DFT results

Ti substituting for Co at the Σ11 (113)[1-10] symmetric tilt grain boundary in fluorite CoSi2 (1.07 solute atoms per nm²) was studied in RPBE (remark: not checked against measurements), where its ΔE_seg, most stable site, referenced to the like site in bulk CoSi2 (negative for binding) equals -2.20 eV.